Simulation summary

* one adsorbed Mn atom on a (110)-oriented Cu substrate compressed by 1.5% along both in-plane directions: r2SCAN+rVV10 shortest interatomic distance to Cu at the top of the lowest hopping barrier 2.38 Å, Δz from the clean surface's topmost atom, at the saddle point of the hop with the lowest activation energy 1.29 Å, net Bader charge at the saddle point of the lowest-energy hopping path 0.60 e, adatom local spin magnetic moment, magnitude, by Hirshfeld analysis at the saddle of the minimum-barrier hop 4.70 μ_B
* amorphous SiO2 with 4.1 OH per nm², reaction O-H* + O-SiI3* → (O)2SiI2* + HI (later ligand exchange; following O-H* + SiI4 → O-SiI3* + HI; the grafted Si is bonded to one O of the surface), 1.45 nm² cell: ωB97M-V//r2SCAN+rVV10 with a CCSD(T) cluster correction (remark: r2SCAN+rVV10 missed its lab check on barriers; one patch of a glass that a learned potential made) activation energy E_a 1.41 eV, energy barrier of the reverse surface reaction, from adsorbed products 1.46 eV
* first activated complex formed as H3PO4 splits the gallium–nitrogen bond of GaF2(H2O)-NHGa(OH)2(H2O) (a cluster mimicking GaN) in aqueous solution, 3 further explicit waters, etchant at 1 mol/L, a path on which the metal first binds the new group; at this point: Ga-O forms: B3LYP-D4/C-PCM Ga–N_LG distance (LG: leaving group) 1.955 Å, magnitude of the imaginary vibrational frequency 38 cm^-1, interatomic distance r(Ga-O) for the developing bond 2.684 Å, angle between the incoming and leaving groups at the reaction center 81 deg
* amorphous indium gallium zinc oxide with an atomic ratio of In:Ga:Zn = 2:1:1, O atom (bonded to 1 In and 2 Ga at 1.82 to 2.11 Å), undefected host, quenched structure no. 8: r2SCAN with semicore states (remark: such values missed their lab check; a learned potential made the glass) ¹⁷O C_Q 6.14 MHz
* baddeleyite-type hafnium oxide, complex of Hf-site Nb and Hf-site Sn, charge +1, atom: O with 1 Sn at 2.07 Å, 1 Nb at 2.08 Å and 1 Hf at 2.10 Å, 2.1 Å from the defect: DFT (r2SCAN) O Bader charge q (ground state) -1.25 e, Δq_Bader(O) relative to the pristine bulk 0.04 e
* amorphous gallium-zinc oxide (1:1 Ga:Zn), O atom (bonded to 2 Ga and 1 Zn at 1.83 to 1.96 Å), undefected host, quenched structure no. 3: LAK on r2SCAN geometries (remark: such values missed their lab check; a learned potential made the glass) ¹⁷O C_Q 5.02 MHz
* bond scission in MoCl5* yielding MoCl4* + Cl* on Si-terminated Mo3Si(110) after adsorption of an additional 8.9 Si atoms nm⁻², periodic surface cell of 1.35 square nanometres: rev-vdW-DF2 (remark: this method puts whole depositions too far uphill; it may split as it lands) reaction energy for separately adsorbed reactants and products -0.53 eV
* TaTiN2 in I41/amd, no. 141, Ag diffusion via vacancies, atomically ordered alloy, impurity substituting for nitrogen and paired with a vacant nitrogen site: PBEsol on r2SCAN geometries (remark: not checked against measurements) vacancy–solute binding energy, positive for attraction 0.78 eV
* the reaction CH3CH2OH* → CH2CH2OH* + H* on Ru(0001) precovered with 1.3 dmbd per nm², 1.59 nm² cell, dmbd: 2,3-dimethylbutadiene: RPBE//rev-vdW-DF2 (remark: the clean surface's cell may differ in width) ΔE_a,app (covered − clean), with gas-phase reference states 0.23 eV
* oxygen vacancy near the interface between HfO2 and In-terminated InP(001), 0.3 Å into the amorphous HfO2 from interface 1, the upper cation-terminated (001) face of InP against HfO2, at a site bonded to 1 Hf + 2 In: TASK (remark: one site in one model; a metastable level in HSE06; includes a wider rearrangement of the stack; the same calculation in HSE06 missed its lab check) ε(+1/0) − E_VBM, InP 0.96 eV
* theta-Al2O3 in C2/m, vacancy of Al, on the Al site with 4 O neighbours at a mean 1.77 Å, net spin 3 μB at charge 0 and 2 μB at charge -1: HISS (remark: the spin is unsure; such values missed their lab check) relaxation energy in charge state 0, from the equilibrium geometry of charge state -1 1.45 eV, S (q = 0, from the q = -1 geometry) 23, effective vibrational quantum ħΩ at charge 0 along the generalized coordinate Q between charge states 0 and -1 57 meV, relaxation energy in charge state -1, from the equilibrium geometry of charge state 0 1.83 eV, S (q = -1, from the q = 0 geometry) 28, effective vibrational quantum ħΩ at charge -1 along the generalized coordinate Q between charge states 0 and -1 60 meV
* reaction Si2H6* → 2 SiH3* on Si-terminated tetragonal MoSi2(112) precovered with 4.0 N(CH3)2 per nm², periodic surface cell of 1.24 square nanometres: harmonic transition-state theory on optB88-vdW//rev-vdW-DF2 (remark: the same calculation in rev-vdW-DF2 missed its lab check on clean surfaces' barriers; an adsorbed state may be short-lived; the barrier may be too high, as the path starts above the reactants' lowest state) log10 of the site-normalized backward rate constant in s⁻¹ at unit coverages, 300 °C -3.9
* amorphous InGaZnO4 generated with a cooling rate of 270 K/ps, O atom (neighbours Ga at 1.82 Å (which has 4 O), In at 2.12 Å (4 O), In at 2.18 Å (6 O), In at 2.47 Å (5 O); 3.09 Å from the defect) at an O vacancy holding one H (charge 0; as H on metal; the missing O was bonded to 2 In, 1 Ga and 1 Zn; nearest metals In at 2.1 Å, Zn at 2.2 Å, In at 2.3 Å, Ga at 3.2 Å and Ga at 3.4 Å): LAK on r2SCAN geometries (remark: a learned potential made the glass; it may ionize in a larger cell; this form is never the stable one in HSE06) s-projected atomic spin population (PAW sphere) 0.009 electrons, spin-up minus spin-down p occupancy of the atom's PAW sphere 0.046 electrons
* luzonite Ga0.75Al0.25As, Ga-site vanadium, ordered alloy: DFT (r2SCAN) Q_Bader(V), q = 0 1.24 e, Q_Bader(V), q = -1 1.11 e
* cleavage of the Ge–O bond of GeF3–OSi(OH)3, a molecular model of germanium silicate, by HF together with H3O⁺ in water, associative route in 1 M pre-associated etchant with 3 extra explicit solvent waters: ωB97M-V/C-PCM//B3LYP-D4 (remark: this method missed its lab check; in ωB97M-V/SMD it lies below a neighboring minimum, so is no barrier from that side) ΔG‡ of TS4 (H transfer) measured from the separated reactants at 25 °C -0.8 kJ/mol
* molybdenum (Mo) in Im-3m, no. 229, step kink (step edge ∥ [1-11]) on the (110) surface, mean value for the two types of kink, derived from non-reconstructed (17 14 -5) and (15 10 -3) vicinal faces with a kink every 11.7 and 9.9 Å and 9.1 and 8.7 Å wide terraces, respectively: r2SCAN+rVV10 on rescaled PBEsol geometries (remark: this method missed its lab check) inverse linear density of thermal kinks estimated at 25 °C with no kink–kink interaction 51000 nm, inverse linear density of thermal kinks estimated at 200 °C with no kink–kink interaction 440 nm